Computed values

melt-quenched amorphous 33.3Y2O3-38.7SiO2-28ZrO2 (mol%) was studied in r2SCAN+rVV10 (remark: a learned potential made the glass), where its mean Born effective charge (BEC) on oxygen atoms equals -2.17 e, its mean Born effective charge (BEC) on silicon atoms equals 3.21 e, its mean Born effective charge (BEC) on yttrium atoms equals 3.77 e and its mean Born effective charge (BEC) on zirconium atoms equals 4.69 e.